Simulation summary

HSE06//r2SCAN+rVV10 run on Ge(100)-(2×1) with each dimer capped by two Cl, one per atom, plus 6.3 adsorbed O per nm², reaction O(g) → O(surface), 1.28 nm² supercell (remark: r2SCAN+rVV10 missed its lab check on metals; a rebuilt layer, which a real surface needn't reach) finished: ΔE_r averaged over coverage from 0 to this value = -4.99 eV
RPBE//r2SCAN+rVV10 run on initially clean In₀.₅Ga₀.₅As(110) after adsorption of 8.2 Cl atoms per nm², reaction 1/2 Cl2(g) → Cl(surface), 1.46 nm² supercell (remark: r2SCAN+rVV10 missed its lab check on metals; a rebuilt layer, which a real surface needn't reach; the alloy is an ordered stand-in) finished: ΔE_r averaged over coverage from 0 to this value = -1.36 eV, interval-averaged reaction energy (coverage from 5.5/nm² to the current coverage) = -1.06 eV
RPA@PBEsol//r2SCAN+rVV10 run on originally adsorbate-free bixbyite Y₂O₃(111) following oxygen-to-bromine exchange (6.2 O removed per nm², 2 Br added per O removed), reaction O(surface) + 2 HBr(g) → 2 Br(surface) + H2O(g), 1.94 nm² supercell (remark: not checked against measurements; a rebuilt layer, which a real surface needn't reach) finished: ΔE_r averaged over coverage from 0 to this value = -1.95 eV
RPBE//r2SCAN+rVV10 run on hydroxylated anatase TiO₂(001) with 4.7 singly coordinated OH per nm², after adsorbing 6.2 HF per nm², reaction HF(g) → HF(surface, split or whole), 1.28 nm² supercell (remark: not checked against measurements; a rebuilt layer, which a real surface needn't reach) finished: interval-averaged reaction energy (coverage from 4.7/nm² to the current coverage) = -0.41 eV
RPBE//r2SCAN+rVV10 run on GaN(0001) with 75% of the surface Ga atoms terminated by NH₂ and 25% by NH₃, after replacement of 8.6 NH₂/nm² with Cl, reaction NH2(surface) + 1/2 Cl2(g) → Cl(surface) + 1/2 N2(g) + H2(g), 1.05 nm² supercell (remark: not checked against measurements; the polar slab has an unscreened field) finished: ΔE_r averaged over coverage from 0 to this value = -0.86 eV
rev-vdW-DF2//r2SCAN+rVV10 run on initially adsorbate-free monoclinic ZrO₂(1̄11) after uptake of 10.5 HBr per nm², reaction HBr(g) → HBr(surface, split or whole), 1.33 nm² supercell (remark: not checked against measurements; a rebuilt layer, which a real surface needn't reach) finished: interval-averaged reaction energy (coverage from 6.8/nm² to the current coverage) = -0.11 eV
RPBE//r2SCAN+rVV10 run on Ir(111) surface carrying 7.9 adsorbed oxygen atoms per nm², with no termination before adsorption, reaction O(g) → O(surface), 0.76 nm² supercell (remark: r2SCAN+rVV10 missed its lab check) finished: ΔE_r averaged over coverage from 0 to this value = -4.10 eV
r2SCAN+rVV10 run on initially clean rutile GeO₂(110) with 5.6 O atoms per nm² each replaced by 2 Br atoms, reaction O(surface) + Br2(g) → 2 Br(surface) + 1/2 O2(g), 1.07 nm² supercell (remark: not checked against measurements; a rebuilt layer, which a real surface needn't reach; sensitive to the slab's thickness) finished: ΔE_r averaged over coverage from 0 to this value = 0.65 eV
RPBE//r2SCAN+rVV10 run on initially bare Nb(110), after adsorbing 26.1 F per nm², reaction 1/2 F2(g) → F(surface), 0.92 nm² cell (remark: r2SCAN+rVV10 missed its lab check; a rebuilt layer, which a real surface needn't reach) finished: ΔE_r averaged over coverage from 0 to this value = -3.85 eV, interval-averaged reaction energy (coverage from 19.5/nm² to the current coverage) = -3.42 eV
HSE06//r2SCAN+rVV10 run on reconstructed hydroxylated tetragonal SrTiO₃(001) with SrO termination, μ2-OH bridging two Sr plus lattice OH, after substitution of 5.0 OH/nm² by Br, reaction OH(surface) + HBr(g) → Br(surface) + H2O(g), 1.21 nm² supercell (remark: not checked against measurements; a rebuilt layer, which a real surface needn't reach) finished: ΔE_r averaged over coverage from 0 to this value = -0.87 eV, interval-averaged reaction energy (coverage from 3.3/nm² to the current coverage) = -0.46 eV
RPBE//r2SCAN+rVV10 run on initially clean InP(110) after adsorption of 4.1 N atoms per nm², reaction 1/2 N2(g) → N(surface), 1.47 nm² supercell (remark: r2SCAN+rVV10 missed its lab check on metals; a rebuilt layer, which a real surface needn't reach) finished: ΔE_r averaged over coverage from 0 to this value = 0.52 eV, interval-averaged reaction energy (coverage from 2.7/nm² to the current coverage) = 0.62 eV
r2SCAN+rVV10 run on Rh(111) surface carrying 1.3 adsorbed chlorine atoms per nm², with no termination before adsorption, reaction 1/2 Cl2(g) → Cl(surface), 0.75 nm² supercell (remark: this method missed its lab check; its electronic state is in doubt; r2SCAN+rVV10's magnetism here may be an artefact) finished: ΔE_r averaged over coverage from 0 to this value = -2.44 eV
rev-vdW-DF2//r2SCAN+rVV10 run on initially bare cubic TaN(100), after replacing 5.2 N per nm² by 2 O each, reaction N(surface) + 2 H2O(g) → 2 O(surface) + NH3(g) + 1/2 H2(g), 0.77 nm² cell (remark: not checked against measurements; a rebuilt layer, which a real surface needn't reach; the slab may be too thin; the starting surface has a lower form) finished: ΔE_r averaged over coverage from 0 to this value = -2.89 eV, interval-averaged reaction energy (coverage from 2.6/nm² to the current coverage) = -3.32 eV
RPBE//r2SCAN+rVV10 run on initially bare Si₀.₅Ge₀.₅(100)-p(2×2) with buckled dimers after adsorption of 1.6 O per nm², reaction H2O(g) → O(surface) + H2(g), 1.23 nm² supercell (remark: r2SCAN+rVV10 missed its lab check on metals; a rebuilt layer, which a real surface needn't reach; one random arrangement of the alloy) finished: ΔE_r averaged over coverage from 0 to this value = -0.82 eV
rev-vdW-DF2//r2SCAN+rVV10 run on clean (2×2) adatom-reconstructed Si(111) surface, with rest atoms, after uptake of 3.9 Cl atoms/nm², reaction HCl(g) → Cl(surface) + 1/2 H2(g), 1.53 nm² supercell (remark: r2SCAN+rVV10 missed its lab check on metals) finished: ΔE_r averaged over coverage from 0 to this value = -1.70 eV
rev-vdW-DF2//r2SCAN+rVV10 run on W(110) surface carrying 10.6 adsorbed nitrogen atoms per nm², with no termination before adsorption, reaction NH3(g) → N(surface) + 3/2 H2(g), 0.85 nm² supercell (remark: r2SCAN+rVV10 missed its lab check; a rebuilt layer, which a real surface needn't reach) finished: ΔE_r averaged over coverage from 0 to this value = -0.79 eV
rev-vdW-DF2//r2SCAN+rVV10 run on initially bare β-Si3N4(10-10), after replacing 2.3 N per nm² by 3 Br each, reaction N(surface) + 3/2 Br2(g) → 3 Br(surface) + 1/2 N2(g), 1.32 nm² cell (remark: not checked against measurements; a rebuilt layer, which a real surface needn't reach) finished: ΔE_r averaged over coverage from 0 to this value = -5.02 eV
r2SCAN+rVV10 run on initially clean ZrN(100) after adsorption of 4.8 F atoms per nm², reaction 1/2 F2(g) → F(surface), 0.84 nm² supercell (remark: not checked against measurements) finished: ΔE_r averaged over coverage from 0 to this value = -5.16 eV, interval-averaged reaction energy (coverage from 2.4/nm² to the current coverage) = -5.08 eV
r2SCAN+rVV10 run on rearranged form of bare C54-TiSi2(001), after adsorbing 5.1 I per nm², reaction 1/2 I2(g) → I(surface), 1.57 nm² cell (remark: not checked against measurements; a rebuilt layer, which a real surface needn't reach) finished: ΔE_r averaged over coverage from 0 to this value = -2.09 eV, interval-averaged reaction energy (coverage from 3.8/nm² to the current coverage) = -2.22 eV
rev-vdW-DF2//r2SCAN+rVV10 run on initially bare monoclinic WO₃ (001) surface after exchanging 2.8 O nm⁻² for 2 F apiece, reaction O(surface) + F2(g) → 2 F(surface) + 1/2 O2(g), 1.08 nm² supercell (remark: not checked against measurements) finished: ΔE_r averaged over coverage from 0 to this value = -3.70 eV
RPBE//r2SCAN+rVV10 run on Co(0001) surface carrying 9.5 adsorbed chlorine atoms per nm², with no termination before adsorption, reaction HCl(g) → Cl(surface) + 1/2 H2(g), 0.63 nm² supercell (remark: r2SCAN+rVV10 missed its lab check) finished: ΔE_r averaged over coverage from 0 to this value = -0.48 eV
rev-vdW-DF2//r2SCAN+rVV10 run on rearranged clean β-Ga₂O₃(010) following O → 2 F substitution at 7.3 sites/nm², reaction O(surface) + 2 HF(g) → 2 F(surface) + H2O(g), 1.37 nm² supercell (remark: not checked against measurements; a rebuilt layer, which a real surface needn't reach) finished: interval-averaged reaction energy (coverage from 5.1/nm² to the current coverage) = -1.29 eV
rev-vdW-DF2//r2SCAN+rVV10 run on initially bare Mo(100), after adsorbing 7.6 Br per nm², reaction HBr(g) → Br(surface) + 1/2 H2(g), 0.79 nm² cell (remark: r2SCAN+rVV10 missed its lab check; r2SCAN+rVV10's magnetism here may be an artefact) finished: ΔE_r averaged over coverage from 0 to this value = -2.33 eV
rev-vdW-DF2//r2SCAN+rVV10 run on initially bare 4H-SiC(112̄0) after adsorption of 3.7 HCl per nm², reaction HCl(g) → HCl(surface, split or whole), 1.07 nm² supercell (remark: r2SCAN+rVV10 missed its lab check on metals) finished: ΔE_r averaged over coverage from 0 to this value = -3.39 eV, interval-averaged reaction energy (coverage from 0.9/nm² to the current coverage) = -3.43 eV